When the initial uptake of MoCl5 after the inhibitor trimethoxy(propyl)silane (100 Pa; a full layer wherever it stays) on natively oxidised molybdenum (modelled by amorphous MoO₃ with 4.1 OH per square nanometre) against amorphous SiO₂ with 4.1 OH per square nanometre (precursor at 10 Pa) is calculated with transition-state theory on rev-vdW-DF2//r2SCAN+rVV10 (no better than guessing on published processes) (remark: this method missed its lab check on sticking probabilities; first steps on ideal surfaces, not a film's selectivity; one patch of a glass that a learned potential made; the limits are for a further step that takes 1 s or no time; the slab has a lower form; this approach missed its lab check on selectivity; uptake on SiO2 may be too low; uptake on oxidised Mo is rough), the lower limit of the base-10 logarithm of the rate of uptake on oxidised Mo relative to that on SiO₂ at 250 °C is -1.5, the lower limit of the base-10 logarithm of the rate of uptake on oxidised Mo relative to that on SiO₂ at 400 °C is -1.1, the lower limit of the base-10 logarithm of the rate of uptake on oxidised Mo relative to that on SiO₂ at 550 °C is -0.9, the upper limit of log10 of the uptake rate on oxidized Mo over that on SiO₂ at 250 °C is 1.9, the upper limit of log10 of the uptake rate on oxidized Mo over that on SiO₂ at 400 °C is 2.2 and the upper limit of log10 of the uptake rate on oxidized Mo over that on SiO₂ at 550 °C is 2.0.